formula, symmetry, case, theory, lattice constant a [Å], mean distance from the doped site to its 4 nearest neighbours [Å], change in volume per atom [%]
cubic Pd₂AgTe₄, "Fd3̄m, No. 227", "point defect Na_{Ag}, 1 of 8 replaced", r2SCAN meta-GGA, 11.50, 2.917, 0.966